formula & space group & case & theory & remark & result \\
\hline
(010)-oriented monoclinic HfO$_{2}$ between two (001)-oriented TiN electrodes & - & O atom (bonded to 1 Si at 1.68 Å and 2 Hf at 2.15 to 2.31 Å; bonded to the added Si; 2.1 Å into the monoclinic HfO2(010) from the electrode's outer plane) at Si on Ti's site (0.5 Å outside the electrode's outer plane) in a stack & LAK ΔSCF on r2SCAN geometries & atoms' shifts narrowly missed their lab check; one small model of the interface; the stack has a lower, rebuilt form; the shift's zero is unsure by a few tenths of an eV & O 1s BE shift (zero at the mean line of defect-free monoclinic HfO$_{2}$(010), 3–5.5 Å from the metal) 0.09 eV \\
glassy TiSi$_{2}$O$_{6}$ & - & one HCl molecule & transition-state theory on PBE0-D3(BJ) on r2SCAN+rVV10 geometries & not checked against measurements; a learned potential made the glass; for the intact gas, which may also react with the glass; uncertain by an order of magnitude or more; a real film may be far more permeable; in some cells counted from a lower form of the glass & log10 of the permeability coefficient in mol/(m·s·Pa) at infinite dilution and 200 °C, median over 5 simulation cells -31.7; log10 of the permeability coefficient in mol/(m·s·Pa) at infinite dilution and 400 °C, median over 5 simulation cells -26.8; log10 of the permeability coefficient in mol/(m·s·Pa) at infinite dilution and 900 °C, median over 5 simulation cells -21.8 \\
alpha-quartz GeO$_{2}$ & - & complex of Ge-site Si and Ge-site Y, charge 0, spin 1/2, about C1 symmetry, nucleus: O with 1 Ge at 1.80 Å and 1 Y at 2.48 Å, with the most spin & HSE & a lower, rearranged state exists & atomic p spin population ρ$_{p}$ (PAW sphere) 0.726 electrons \\
α-cristobalite SiO$_{2}$(101) at a hydroxyl coverage of 4.9 nm⁻² (one OH per silanol Si) & - & reaction O-H* + SiMe(OMe)3 + MeNH2 → O-SiMe(OMe)2* + MeOH + MeNH2 (first ligand exchange), 1.63 nm² cell & HSE06-D3(BJ)//r2SCAN+rVV10 & - & calculated E$_{gap}$ (thin slab, incl. surface states, before reaction) 7.75 eV; vacuum-aligned highest occupied eigenvalue of the initial slab -9.20 eV; position of the initial slab's lowest empty electronic state relative to E$_{vac}$ -1.44 eV; calculated final-state band gap E$_{g}$ of the thin slab (with surface states, without any gas-phase product) 7.12 eV; energy of the slab's highest occupied state with respect to vacuum after reaction and desorption of any gaseous byproduct -7.97 eV; E$_{LUMO}$ of the reacted slab vs. vacuum (any gas-phase product removed) -0.85 eV \\
second transition state in the aqueous cleavage of the Ge-Ge bond of Ge(OGeH3)(GeH3)2-GeH3 (a cluster model of germanium under its native oxide) by water & - & 3 further explicit waters, in pure water, associative path; at this point: Ge-Ge breaks & ωB97M-V/SMD//B3LYP-D4 & - & Wiberg bond index of the Ge–Ge bond to the leaving group 0.19; intrinsic atomic orbital (IAO) charge on the Ge center 0.82 e; IAO charge on the leaving Ge -0.34 e \\
bare, unpassivated (001) surface of the monoclinic polymorph of HfO$_{2}$ & - & surface Hf atom (bonded to 4 O, and to 2 O of the adsorbate; 0.9 Å below the adsorbate-free surface's top heavy atom) beside intact adsorbed RuO4, coverage 0.95 per nm² & r2SCAN on r2SCAN+rVV10 geometries & the surface is metastable, as it has a lower form; a bond of the surface opens & ground-state QTAIM charge of Hf 2.57 e; Hf Bader charge (core-hole state, incl. hole charge) 2.71 e \\
reaction Al(CH3)* → Al* + CH3* on Al/Ni-terminated NiAl(110) precovered with 5.3 Al(CH3) per nm² & - & 0.94 nm² cell & RPBE//rev-vdW-DF2 & this method puts whole depositions too far uphill & reaction energy at infinite separation of the adsorbed species 1.53 eV \\
CH$_{4}$ adsorbed on bare tetragonal SrTiO$_{3}$(001) with SrO termination & - & coverage 0.83 per nm², intact & RPBE-D3//r2SCAN+rVV10 & the real surface's reconstruction is left out & E$_{ad}$ (negative values indicate attraction to the surface) -0.24 eV \\
the reaction CH3OH* → CH3O* + H* on Mo(110) precovered with 12.5 CO per nm² & - & 1.12 nm² cell & RPBE//rev-vdW-DF2 & - & reverse E$_{a}$ relative to isolated adsorbed products 1.20 eV; ΔE$_{a}$,app (covered − clean), with gas-phase reference states 1.60 eV \\
Al(CH3CH(CH2)CH3)(Me-amd) adsorbed on Al-terminated Ni2Al3(10-11) & - & Me-amd: N,N'-dimethylacetamidinate & rev-vdW-DF2 & this method missed its lab check & reaction energy to form it from solid aluminum and gaseous CH$_{4}$, NH$_{3}$ and H$_{2}$ 3.54 eV \\
YAl & Cmcm & antisite disorder, long-range order parameter 0.75, where 1 is ordered and 0 random & GGA-PBEsol & even the perfect host changes shape in PBEsol, so it may not keep this structure; the lattice partly rebuilt itself on relaxing; a cell changed shape, which a film might not allow & minimum Al–Al nearest-neighbor distance 2.53 angstrom; closest Al···Y contact 2.84 angstrom; minimum Y–Y nearest-neighbor distance 2.98 angstrom \\
W & Pm$\bar{3}$n & Hf dissolved & PBEsol on r2SCAN geometries & the same calculation in r2SCAN missed its lab check on differences between solutes & equilibrium activation enthalpy of vacancy-assisted diffusion, with its most stable site as the zero of energy 6.71 eV \\